Calculated properties

G0W0@r2SCAN + r2SCAN relaxation energies gives the Pt interstitial in rutile germania (remark: a lower state may be missing; spin-orbit coupling matters here, and is left out; less sure for a partly filled d or f shell; an unsure finite-size correction; a charge may not be stable; the host's gap may be too narrow; not converged with the cell's size; not checked against measurements) a (4+/3+) CTL above the VBM of 1.64 eV and a (3+/2+) CTL above the VBM of 1.63 eV.

harmonic transition-state theory on RPBE//rev-vdW-DF2 gives the reaction CH3OH* → CH2OH* + H* on Al/Ru-terminated RuAl(110) a log10(kf/s⁻¹) at 200 °C of 4.4, a log10(kf/s⁻¹) at 300 °C of 5.8, a log10(kf/s⁻¹) at 400 °C of 6.7, a log10 of the site-normalized backward rate constant in s⁻¹ at unit coverages, 300 °C of 6.3 and a log10 of the reactive sticking probability at 300 °C of -9.4.

r²SCAN predicts that an extra Ti atom in FSG dielectric (SiOF) (7% F) (charge 0, mean over cells' lowest sites) (remark: the glass is a bond-switching model) has a Ti Bader charge of 1.46 e and a net magnetic moment (spin) of 2 μ_B.

rev-vdW-DF2 predicts that solid Nb2(C3H9NSi)2(NMe2)6 (C3H9NSi has SMILES C[Si](C)(C)[N-2]) (molecular crystal, space group P-1, 6 formula units per primitive cell, hypothetical packing copied from the Ta analogue) has a mean bond length ⟨d(Nb–N)⟩ of 2.043 Å, a mean Nb···Nb distance of bridged pairs of 3.172 Å, a shortest intermolecular hydrogen–hydrogen contact distance of 2.10 Å, a closest intermolecular C···H contact of 2.75 Å and a shortest intermolecular carbon–carbon contact distance of 3.33 Å.